Calculated properties

| Formula | Space group | Method | Inverse screening length [Å⁻¹] |
|---|---|---|---|
| zinc beryllium sulfide (Zn<sub>3</sub>BeS<sub>4</sub>) | I-42m, tetragonal | a fit to the RPA's screening (on r2SCAN's bands) | 1.30 |
| CdSiSb2 | I-42d | a fit to the RPA's screening (on r2SCAN's bands) | 1.14 |